LuS₈V₆ in #10 was studied in r2SCAN, where its theoretical bandgap equals 0.26 eV. Al₃Ba₃O₁₄Si₂Ta in #150 was studied in HSE06, where its theoretical bandgap equals 6.18 eV.